DFT results

crystal	space group	case	functional	remark	formation energy [eV]
AlNb<sub>14</sub>Ti	P4/mmm	neutral Ti<sub>Nb</sub> center (site 2 of 5), 32-site supercell, all Δμ = 0 relative to the elemental phases	PET-OMAD-S (machine-learned potential)	-	0.11
W<sub>2</sub>TaS<sub>4</sub>Se<sub>2</sub>	Cm	neutral V<sub>Se</sub> center (next to 1 Ta and 2 W), 27-site supercell, all Δμ = 0 relative to the elemental phases	LAK	doubtful: it includes the strain energy of another functional's geometry	2.41
Rh<sub>2</sub>Sc<sub>3</sub>Mg<sub>3</sub>	P-62m	neutral Sc<sub>Mg</sub> center, 24-site supercell, all Δμ = 0 relative to the elemental phases	r²SCAN+SOC	doubtful: it includes the strain energy of another functional's geometry	0.24
Ni<sub>8</sub>Mo	I4/mmm	neutral H<sub>i</sub> center, 27-atom supercell, Mo-rich conditions	HSE	doubtful: it includes the strain energy of another functional's geometry	-0.23